Simulation summary

PET-OMat-S+D3(BJ) (machine-learned potential) gives zinc-blende AlSb (under biaxial strain of -2% in the (111) plane) an elastic strain energy of 8.591 meV per atom and an average in-plane normal stress (+ tensile, − compressive) of -2.441 GPa.